With HSE06-D3(BJ)//r²SCAN+rVV10, we obtain for an inhibitor layer of butylphosphonic acid (bound by BuPO3H2 + OH* → PC4H10O3* + H2O) on methylated a-SiO₂ representing SiOCH, with surface densities of 2.8 nm⁻² for Si-CH₃ and 1.4 nm⁻² for OH (1.45 nm² periodic slab model) (remark: r2SCAN+rVV10 missed its lab check on layers' densities and losses; another form might fill its gaps; one patch of a glass that a learned potential made; the slab may have a lower form) a saturation coverage θ_sat (filled until no sites remain or further molecules gain over 0.6 eV less than the first) of 0.7 molecules per nm².

With r²SCAN, we obtain for Ga₂Ir in Cmcm, #63 (structure optimized with r2SCAN, axes chosen so that b > c > a) a G/A (ballistic) across (111) of 0.535 ×10¹⁵ S/m².